Computed values

Nb5Te4 (I4/m), La substituting for Nb (12-fold site), 1 in 15 by DFT (r2SCAN) -> DOS near E_F (about ±0.4 eV) 0.636 states/eV per atom
CaRh3O4 (calcium rhodium oxide) (Pm-3n, cubic) by DFT-LDA -> DOS near E_F (about ±0.4 eV) 0.949 states/eV per atom
CrRhPtPd intermetallic (P4mm, tetragonal), substitutional vanadium on the chromium site, on 1 of 8 sublattice sites by hybrid DFT (HSE06) -> DOS near E_F (about ±0.4 eV) 0.503 states/eV per atom, spin polarisation of the electronic states near the Fermi level 0.90 %, net μ_spin per cell 1.254 Bohr magnetons, maximum local spin moment 3.022 Bohr magnetons
BaPd4B (Pnma), Au substituting for Pd (11-fold site), 1 in 16 by hybrid DFT (HSE06) -> DOS near E_F (about ±0.4 eV) 0.240 states/eV per atom